Simulation summary

LAK ΔSCF on r2SCAN geometries gives an O atom (neighbours Zn at 1.85 Å (which has 3 O), Zn at 1.99 Å (4 O), In at 2.25 Å (6 O); 3.67 Å from the defect) at interstitial H (charge -1; as H on metal; nearest metals In at 1.8 Å, In at 2.5 Å, In at 2.9 Å, In at 3.2 Å and Zn at 3.3 Å) in a-In–Ga–Zn–O with cation ratio In:Ga:Zn = 2:1:3 (remark: not checked against measurements; a learned potential made the glass; usually not the lowest form at this charge; without the cell's charged background, about 0.2 eV higher per unit of positive charge) a core-level O 1s binding-energy shift (relative to its element's mean in the defect-free film) of -0.34 eV. HSE06 ΔSCF on r2SCAN geometries predicts that the point defect Te_O in low quartz (silica) (charge 0, atom: O with 2 Si at 1.61 to 1.62 Å, 4.9 Å from the defect) (remark: such values missed their lab check) has a core-level O 1s binding-energy shift (relative to the perfect crystal) of -0.17 eV.